formula & symmetry & measured & method & remark & formation energy [eV per atom] \\
\hline
cubic Si$_{5}$Ge$_{3}$ & P-43m, #215 & - & GGA-PBE & - & 0.03 \\
monoclinic GeSi$_{3}$O$_{8}$ & C2/m, #12 & - & MACE-MPA-0 (machine-learned potential) & - & -2.52 \\
osbornite (titanium mononitride) & - & formation enthalpy = -337.9 kJ/mol (fcc metal lattice, 298 K) & WC & doubtful: it includes the strain energy of another functional's geometry & -1.94 \\
monoclinic CdZnV$_{2}$O$_{7}$ & C2, #5 & - & GGA-PBEsol & - & -2.11 \\
Fe6Zn2CSe & P4/mmm & - & GGA-PBEsol & - & 0.47 \\
cubic MnCrTi$_{2}$ & Fm-3m, #225 & - & LDA & - & -0.10 \\
trigonal Bi$_{2}$SbSe$_{3}$ & P3m1, #156 & - & PBE+D3(BJ) & - & -0.27 \\
MnFeNi & Cm & - & SCAN & doubtful: it includes the strain energy of another functional's geometry & 0.09 \\
trigonal TaNbP$_{2}$ & P3m1, #156 & - & LDA & - & -0.15 \\
trigonal K$_{2}$AuCl$_{3}$ & P-3m1, #164 & - & GGA-PBEsol & - & -1.23 \\
rhombohedral AlBAsSb & R3m, #160 & - & LDA & - & 0.26 \\
monoclinic AuInCl$_{4}$ & C2/m, #12 & - & PBEsol+D3 & - & -0.93 \\
orthorhombic Pt$_{8}$Ge$_{3}$Si & Pmm2, #25 & - & LAK & doubtful: it includes the strain energy of another functional's geometry & -0.24 \\
tetragonal SrCaVO$_{4}$ & I4mm, #107 & - & GGA-PBE & doubtful: it includes the strain energy of another functional's geometry & -2.77 \\
rhombohedral Zr$_{3}$Mo$_{3}$Bi$_{2}$ & R32, #155 & - & GGA-PBE & - & 0.06 \\
TaVSe5 & I4mm & - & GGA-PBEsol & doubtful: it includes the strain energy of another functional's geometry & -0.13 \\
monoclinic AgCrZrS$_{4}$ & P2/m, #10 & - & SevenNet-l3i5 (machine-learned potential) & - & -0.90 \\
tetragonal SnCdO$_{2}$ & P4mm, #99 & - & SevenNet-l3i5+D3(BJ) (machine-learned potential) & - & -1.05 \\
tetragonal tantalum(V) oxide & I4/mmm, #139 & Ta2O5 (phase not stated): formation enthalpy = -2100 kJ/mol (298 K) & GGA-PBE & doubtful: it includes the strain energy of another functional's geometry & -2.83 \\
WTaN2 & P3m1 & - & SCAN & doubtful: it includes the strain energy of another functional's geometry & -0.40 \\
orthorhombic WHfS$_{4}$ & Cmmm, #65 & - & r2SCAN+rVV10 & doubtful: it includes the strain energy of another functional's geometry & -1.03 \\
cubic germanium monotelluride & - & GeTe (R3m): formation enthalpy = -7.8 kcal/mol (298 K) & r2SCAN+rVV10 & - & -0.02 \\
Cu2Se & Cmcm & Cu2Se (α): formation enthalpy = -59.3 kJ/mol, or -0.205 eV/atom (298.15 K, direct synthesis calorimetry) & revPBE & doubtful: it includes the strain energy of another functional's geometry & -0.02 \\
TaTiCo6 & P-6m2 & - & PW91 & - & -0.24 \\